Calculated properties

When Ag₂AlF₅ (space group Immm) is calculated with DFT-r2SCAN, the mh* (∥ a) is 4.1 m_e, the effective hole mass parallel to b is 5.7 m_e and the mh* along c is 24 m_e. We ran r2SCAN+rVV10 on C₁₃H₁₀ClN₃O₃ (space group P-1) and found that its mh* (20° from a) is 1.0 m_e and its hole effective mass at 5° from [1−10] is 3.2 m_e. We ran r2SCAN+rVV10 on C₃H₂F₃N₃S (space group P2₁/c) and found that its effective hole mass parallel to b is 4.5 m_e and its mh* along c is 8.6 m_e. We ran r2SCAN+U on alluaudite NaMnFe₂(PO₄)₃ and found that its effective mass of holes in the [10−1] direction is 28 m_e. When NaNpBr₅ (space group C2/c) is calculated with r2SCAN+rVV10, the mh* (3° from a) is 7.1 m_e, the effective hole mass parallel to b is 8.1 m_e and the valence-band hole effective mass at an angle of 3° to the reciprocal axis c* is 32 m_e. We ran DFT-r2SCAN on CaLa2Cu2O7 (space group I4/mmm) and found that its hole effective mass mh* in the (001) plane is 0.30 m_e. We ran r2SCAN+rVV10 on Cs3TlO2 (space group Pmmn) and found that its mh* (∥ a) is 1.5 m_e, its mh* along c is 3.4 m_e and its effective hole mass parallel to b is 20 m_e. When VP₂O₄Cl₇ (space group P-1) is calculated with r2SCAN+rVV10, the hole effective mass at 17° from [101] is 17 m_e and the hole effective mass at 19° from [011] is 30 m_e.